GGA-PBE predicts that a neutral Bi-on-Ga antisite (next to 2 As and 2 Bi) in Ga3AsBi2 (Cm, no. 8) (30-atom cell) has a density of states within about 0.4 eV of the Fermi level of 0.088 states/eV per atom.
GGA-PBE predicts that a Sb-on-Mo substitution (site 2 of 2) in MoN (P6_3/mmc, no. 194) (25% Sb) has a mean distance from the doped site to its 6 nearest neighbours of 2.718 Å and a change in volume per atom of 16.27 %.
GGA-PBE predicts that an Al-on-Ge substitution (site 2 of 2) in GeSi5 (P3m1, no. 156) (1 in 6) has a substitution energy of 0.64 eV.
MACE-MPA-0 (machine-learned potential) gives the (110) surface of TaRuCoAl (P4mm) (8.8 Å film) a surface energy of 1.99 J/m2.
HSE06@PBE predicts that a two-dimensional structure of ordered W0.5Mo0.5O3 (Pmn2_1, no. 31) (2 layers) has an ionization energy of 9.29 eV.
EAM (force field) predicts that PdCo2Fe3 (Cmmm, no. 65) (remark: doubtful: it relaxed to a cell whose proportions differ from the given one's by over 8%) has a shear modulus (Hill average) of 62.82 GPa, a Young's modulus (Hill average) of 169.2 GPa, a Poisson's ratio (Hill average) of 0.347, a longitudinal speed of sound in a polycrystal of 5.428 km/s, a transverse speed of sound in a polycrystal of 2.630 km/s and an elastic Debye temperature of 385.0 K.
DFT-LDA predicts that a two-dimensional structure of Hf4S3Te4Se has a calculated band gap of 0.00 eV.
r²SCAN predicts that a Fe-on-Ti substitution in TiLi2F6 (P4_2/mnm, no. 136) (1 in 4) has a lattice constant a of 4.633 Å, a lattice constant c of 8.809 Å, a mean distance from the doped site to its 6 nearest neighbours of 1.837 Å and a change in volume per atom of -0.338 %.
r²SCAN gives CdCa3O4(110) surface (P4/mmm, no. 123) (11.9 Å film) (remark: doubtful: it includes the strain energy of another functional's geometry) a surface energy of 0.75 J/m2.
GGA-PBEsol gives Ti2CN (P4/mmm, no. 123) a volume of 9.6 Å³/atom.
r²SCAN gives PbSn2Ge8Si3 (Cm, no. 8) (remark: doubtful: it includes the strain energy of another functional's geometry) an energy of formation of 0.12 eV/atom.
GGA-PBEsol gives a neutral As-on-Al antisite (next to 1 As and 3 P) in Al3P2As (P3m1, no. 156) (under -1.2% of biaxial strain in the (0001) plane ({111} on the underlying cubic axes), 24-atom cell, from the pure elements) a defect formation energy of 2.44 eV.
GGA-PBE gives the (110) surface of GaAlP2 (I-42d) (7.7 Å film) (remark: doubtful: it includes the strain energy of another functional's geometry) a surface energy of 0.84 J/m2.
r²SCAN predicts that the (11-20) surface of SnPb2SeTe2 (P-3m1) (4.4 Å film) has a calculated band gap of 1.31 eV.
DFT-LDA gives the neutral Au vacancy in In4AuPt (R-3m, no. 166) (24-atom cell, from the pure elements) (remark: doubtful: it includes the strain energy of another functional's geometry) a defect formation energy of 1.52 eV.
WC gives AgLi3PCl(11-20) surface (R3m, no. 160) (3.5 Å film) an ionization energy of 3.34 eV.
GGA-PBE predicts that Sn4Pt(001) surface (Ccce, no. 68) (6.5 Å film) has a surface energy of 0.57 J/m2.
GGA-PBE predicts that Pb2MgCa2Sr(100) surface (Pmn2_1, no. 31) (7.6 Å film) has an electron affinity of 3.38 eV.
HSE06@PBE predicts that t-HfO2(100) surface (5.3 Å film) has a calculated band gap of 4.16 eV. As measured, bulk HfO2 (amorphous) has a band gap of 5.7 eV (electron energy loss spectroscopy).
GGA-PBEsol gives AuCoSi2 (Pmn2_1, no. 31) a density of states within about 0.2 eV of the Fermi level of 0.360 states/eV per atom.
GGA-PBEsol gives a neutral Ge-on-Sn antisite (site 2 of 2) in ordered Sn0.25Ge0.75 (P3m1, no. 156) (32-atom cell) a mean outward shift of the defect site's first shell of neighbours of -0.115 Å and a largest shift of a host atom of 0.125 Å.
GGA-PBEsol gives a neutral interstitial Li atom in Zr3N4 (I-43d, no. 220) (28-atom cell, Zr-rich) a defect formation energy of 0.60 eV.
GGA-PBE gives PtIrMn2 (C2/m, no. 12) (remark: not the ground state) a density of states within about 0.4 eV of the Fermi level of 1.116 states/eV per atom, a spin polarisation near the Fermi level of 28.64 % and a largest spin moment on one atom of 1.936 μB.
PET-OMat-S (machine-learned potential) predicts that VBC (P-6m2, no. 187) has an energy of formation of -0.17 eV/atom.